Simulation summary

Within rigid-ion Morse (force field), Al4 O10 Ti1 Zr1 (#38) is found to have a lowest optical phonon at the zone centre (negative if imaginary) of 100.0 cm⁻¹.

Within GAM, C5H9I4Hg2NO2 (#1) is found to have a mean electron mass of 0.74 m_e.

Within HSE06 hybrid DFT, Au6 Sn1 Sr2 (#225) (remark: doubtful: it includes the strain energy of another functional's geometry) is found to have an energy of formation of -0.49 eV/atom.

VNi3Se4 (P-42m) (-1% biaxial strain in the (001) plane) was studied in r2SCAN meta-GGA, where its lattice constant a equals 5.258 Å, its lattice constant c equals 5.470 Å, its density equals 5.962 g/cm³, its mean distance to the nearest neighbour equals 2.337 Å, its shortest distance from Se to its first shell of neighbours equals 2.330 Å and its longest distance from Se to its first shell of neighbours equals 2.380 Å.